Computed values

| Formula | Symmetry | Theory | Remark | Maximum local magnetic moment [μ_B] | Saturation magnetization [T] | E(lowest non-FM order) − E(FM) [meV per magnetic atom] |
|---|---|---|---|---|---|---|
| K3CoO3Br | P63/m, #176 | r²SCAN+U+rVV10 | the magnetic order is undecided | 0.98 | 0.07 | 0.0 |